Q: What does r²SCAN-D4//ωB97X-D3(BJ) give for gaseous RuH2F (name: fluorodihydridoruthenium) (remark: not checked against measurements)?
A: The vertical detachment energy of the anion is 1.94 eV.

Q: What does r²SCAN+rVV10 give for layered hexagonal (held flat) AlN with Gd on 8.33% of the cation sites (clamped to the wurtzite phase's (0001) plane at +2% biaxial strain, one quasi-random Al44Gd4N48 cell) (remark: not checked against measurements)?
A: The energy above the wurtzite film is 288.1 meV per formula unit.